DFT results

Crystal, Symmetry, Method, Result
orthorhombic HfAu3, No. 59, r2SCAN, ⟨q_Bader⟩(Hf) 1.96 e; ⟨q_Bader⟩(Au) -0.65 e
monoclinic C10H17Br2N3, No. 4, r2SCAN+rVV10, ⟨q_Bader⟩(C) 0.24 e; ⟨q_Bader⟩(H) 0.17 e; ⟨q_Bader⟩(N) -1.25 e; ⟨q_Bader⟩(Br) -0.75 e
Fr8Br4Cl3, C2/m, r2SCAN+rVV10, ⟨q_Bader⟩(Fr) 0.79 e; ⟨q_Bader⟩(Br) -0.85 e; ⟨q_Bader⟩(Cl) -0.88 e
Ca2Ni4PtGe3, P-4m2, r2SCAN, ⟨q_Bader⟩(Ca) 1.41 e; ⟨q_Bader⟩(Ni) -0.29 e; ⟨q_Bader⟩(Pt) -0.91 e; ⟨q_Bader⟩(Ge) -0.25 e
AgPd2Te3, P-3m1, r2SCAN, ⟨q_Bader⟩(Ag) 0.25 e; ⟨q_Bader⟩(Pd) -0.19 e; ⟨q_Bader⟩(Te) 0.04 e
trigonal Ba2Mn2F11, No. 145, r2SCAN+U, ⟨q_Bader⟩(Ba) 1.77 e; ⟨q_Bader⟩(Mn) 2.16 e; ⟨q_Bader⟩(F) -0.71 e
orthorhombic LaIrZn, No. 62, r2SCAN, ⟨q_Bader⟩(La) 1.43 e; ⟨q_Bader⟩(Ir) -1.54 e; ⟨q_Bader⟩(Zn) 0.11 e
LiInAl2Cl8, P-3m1, r2SCAN+rVV10, ⟨q_Bader⟩(Li) 0.92 e; ⟨q_Bader⟩(In) 0.85 e; ⟨q_Bader⟩(Al) 2.47 e; ⟨q_Bader⟩(Cl) -0.84 e